{"compound": "RhSb on amorphous HfO2", "method": "DFT (r2SCAN)", "remark": "a learned potential made the glass", "vacuum work function of the separated metal slab [eV]": 4.55, "rigid work of separation [J/m2]": 0.211}
{"compound": "a-HfO2 with an AgMg metal gate", "method": "DFT (r2SCAN)", "remark": "a learned potential made the glass", "vacuum work function of the separated metal slab [eV]": 3.50, "rigid work of separation [J/m2]": 1.96}
{"compound": "a-HfO2 with an AgY metal gate", "method": "DFT (r2SCAN)", "remark": "a learned potential made the glass", "vacuum work function of the separated metal slab [eV]": 3.05, "rigid work of separation [J/m2]": 3.11}